Calculated properties

Compound, Symmetry, System, Method, Quadrupolar coupling constant of ⁹¹Zr [MHz], Site spin magnetisation (Voronoi-cell integration) [electrons]
monoclinic ZrO2, "P21/c, monoclinic", "O-site vacancy next to Zr-site Si, charge -1, spin 1/2, on the O site with 3 Zr at a mean 2.09 Å, about C1 symmetry, nucleus: Zr with 6 O at 2.03 to 2.31 Å and 1 Si at 2.77 Å, 2.77 Å from the atom with the most spin", r2SCAN on HSE06 geometries, -32.1, 0.181